Simulation summary

According to HSE06 ΔSCF on r²SCAN+rVV10 geometries, an F atom (in F3Si; bonded to Si, and to Ga of the surface) of reacted SiF4 (split into F3Si (on Ga and O) and F (on Ga)) on bare β-Ga2O3 (010) surface (coverage 0.73 per nm²) (remark: not checked against measurements; the surface is metastable, as it has a lower form; other products may be lower) has a ΔBE(F 1s) vs. F bonded to Si in SiF4(g) of -0.69 eV. At the RPBE on r²SCAN+rVV10 geometries level, a metal-ferroelectric-metal stack of (001)-oriented P4mm PbZr0.5Ti0.5O3 and Cu(001) electrodes at zero bias (16 cation planes thick, ending in (Zr,Ti)O2 below and PbO above, ordered alloy, fcc Cu strained to fit the film, single domain, at the top electrode) (remark: the same calculation in r2SCAN+rVV10 missed its lab check; an interface reacted; a band edge may be pinned at the Fermi level; includes any change in the interface's bonding) shows an n-type SBH difference between polarization states (away from minus toward the electrode) of 0.08 eV. According to rev-vdW-DF2, intragranular diffusion of Ti in bulk Ru (remark: the same calculation in r2SCAN missed its lab check) has an excess energy of Ti on a substitutional site over the most favorable Ti configuration there of 0.00 eV and an energy of the Ti_Ru–V_Ru pair relative to the most stable Ti state there of 2.82 eV. At the PBEsol ΔSCF on r²SCAN+rVV10 geometries level, an O atom (bonded to C; one of 2 alike) of intact adsorbed W(CO)6 on bare AlN (10-10) substrate (coverage 1.08 per nm²) (remark: its lab check passed, but had no case like this; at best metastable, as a reacted form is lower; a bond of the surface opens) shows an O 1s binding energy (referenced to the vacuum level of the adsorbate-free surface, calibrated to one measured line) of 537.07 eV.